{"formula": "anatase TiO2", "sg": "I41/amd, #141", "case": "Cu incorporated on the Ti sublattice (Cu_Ti), charge +1, spin 2, about Cs symmetry, nucleus: Ti with 6 O at 1.84 to 2.28 Å, 3.32 Å from the atom with the most spin", "xc": "r²SCAN on HSE06 geometries", "remark": "not checked against measurements; a lower, rearranged state exists", "quadrupole coupling constant eQV_zz/h for titanium-47 [MHz]": 38.5}